DFT results

compound; space group; case; functional; remark; result
Co; Fm-3m; Ti-Ti pair (Ti on Co's site), 108-site supercell, 2.70 Å apart, on lattice sites 2.48 Å apart, sharing 4 host neighbours, parallel moments; RPBE on rescaled r2SCAN geometries; the same calculation in r2SCAN missed its lab check on indium's pairs in Cu and Ag; E_bind (> 0 attractive, < 0 repulsive) -0.245 eV
aqueous-phase Si–N bond cleavage by H2O in the silicon nitride model cluster Si(NH₂)₂(OH)-NHSiH₃; -; pure water, 2 explicit water molecules added, via the associative pathway; LC-ωPBE-D3(BJ)/SMD//B3LYP-D4; "this method missed its lab check; in ωB97M-V/SMD it lies below a neighboring minimum, so is no barrier from that side"; G_rel of the 3rd TS (H transfer, T = 25 °C, zero at separated reactants) 28.8 kJ/mol
HfZrO4; Pc; Cr on Hf's site, polar orthorhombic phase, Hf and Zr in alternate (001) planes, charge -1, spin 3/2, about C1 symmetry, nucleus: O with 1 Cr at 2.05 Å, 1 Zr at 2.12 Å and 1 Hf at 2.13 Å, 2.05 Å from the atom with the most spin; r2SCAN on HSE06 geometries; -; atomic spin population (Voronoi partitioning) 0.020 electrons
amorphous phase of InGaZnO₄; -; one Ar atom, energetically preferred site in one glass model, centered 2.29 Å from the nearest atom of the unperturbed network, closest approach Ar–Zn at 2.83 Å; r2SCAN+rVV10; "not checked against measurements; a learned potential made the glass; bonds of the glass change"; "solution energy E_sol (gas-phase reference, negative = bound) 0.49 eV; change in zero-point energy on dissolution 0.03 eV"
2H-aluminum nitride; -; S_N–Ti_Al, charge 0, spin 1, about C3v symmetry, nucleus: Al with 4 N at 1.84 to 1.91 Å, 3.19 Å from the atom with the most spin, mean of 6 alike; DD-PBE0 on HSE06 geometries; -; "²⁷Al quadrupolar coupling constant -4.10 MHz; atomic spin population (Voronoi partitioning) 0.011 electrons"
bare cubic TaN(100), distorted; -; Cl atom (bonded to Mo) of intact adsorbed MoCl5, coverage 0.65 per nm²; RPBE ΔSCF on r2SCAN+rVV10 geometries; "not checked against measurements; the thin slab distorts; the surface is metastable, as it has a lower form; may be in another magnetic state; the slab is probably too thin, so it may be 0.4 eV off"; Cl 2p3/2 binding energy shift relative to Cl bonded to H in gas-phase HCl (work function of the adsorbate-free surface added) -6.76 eV
amorphous In-Ga-Zn-O (In:Ga:Zn = 2:3:1); -; O atom (bonded to 2 In and 2 Zn at 1.97 to 2.21 Å), non-defective cell, melt-quench realization 6; HSE06 on r2SCAN geometries; "such values missed their lab check; a learned potential made the glass"; ¹⁷O C_Q -2.32 MHz
polar orthorhombic ZrO₂ (space group 29) with cation-site Lu at 6.25% and compensating O vacancies on 1.56% of the O sublattice; -; epitaxial constraint: polar phase (001), biaxial strain 0%, orientation of lowest energy for this phase, 1 SQS, Zr₃₀Lu₂O₆₃; HSE06 on r2SCAN+rVV10 geometries; not checked against measurements; total energy difference with respect to the Pca2_1 ferroelectric film 0.0 meV per formula unit